Simulation summary

1. Nb2GaC MAX phase in P63/mmc: PET-OMAD-S (machine-learned potential) formation energy from the elements -0.61 eV/atom